GGA-PBE gives A15 Mo3Ga (Pm-3n) a D(E) averaged from about 0.4 eV below to about 0.4 eV above E_F of 0.462 states/eV per atom. PBE+D3(BJ) gives neutral Te on the S site in Mo2SSeTe2 (#156) (supercell of 24 atoms) a computed widest gap in the density of states around E_F of 0.423 eV and a computed HOMO-LUMO gap of 0.423 eV.